First-principles data

SevenNet-0 (machine-learned potential) run on BaRuGa₆ (P4/mmm, No. 123) finished: G_Hill = 13.05 GPa, Hill-averaged Young's modulus = 36.59 GPa, elastic constant C11 = 84.32 GPa, elastic constant C12 = 46.99 GPa, elastic constant C13 = 52.32 GPa, elastic constant C33 = 88.83 GPa
PET-OMat-S (machine-learned potential) run on GaAl₄N₂P₃ (R3m, No. 160) finished: G_Hill = 48.15 GPa, Hill-averaged Young's modulus = 123.9 GPa, elastic constant C11 = 151.3 GPa, elastic constant C12 = 58.77 GPa, elastic constant C13 = 58.01 GPa, elastic constant C33 = 231.6 GPa
PET-OMat-S (machine-learned potential) run on Na₄Co₇O₁₆ (P2₁, No. 4) finished: G_Hill = 34.94 GPa, Hill-averaged Young's modulus = 93.29 GPa, Poisson's ratio from the Hill-averaged bulk and shear moduli = 0.335, longitudinal wave speed cL in a polycrystal = 5.808 km s⁻¹, polycrystalline shear wave velocity = 2.894 km s⁻¹, θD from the mean sound velocity = 432.0 K
PET-OMAD-S (machine-learned potential) run on Y₄SnGeSe₂ (P2/m, No. 10) finished: G_Hill = 34.17 GPa, Hill-averaged Young's modulus = 87.58 GPa, Poisson's ratio from the Hill-averaged bulk and shear moduli = 0.281, longitudinal wave speed cL in a polycrystal = 4.390 km s⁻¹, polycrystalline shear wave velocity = 2.421 km s⁻¹, θD from the mean sound velocity = 274.4 K